* ytterbium titanium tungsten oxide (YbTiWO6) [P4mm]: PET-OMat-S (machine-learned potential) (remark: without LO-TO splitting) highest-frequency Γ mode without LO–TO splitting 808 1/cm
* silica (SiO2) [Fddd], (001) biaxial strain, ε = -0.5%: PBEsol theoretical band-gap energy 5.62 eV [experimental value: unstrained SiO2 (quartz, P3121): band gap 9.0 eV (approximate)]
* gallium scandium oxide (GaSc3O6) [R3]: PBEsol mean atomic volume 11.1 Å³ per atom
* barium lanthanum tantalum oxide (Ba2LaTaO6) [R-3]: GW (G₀W₀@PBE) theoretical band-gap energy 5.06 eV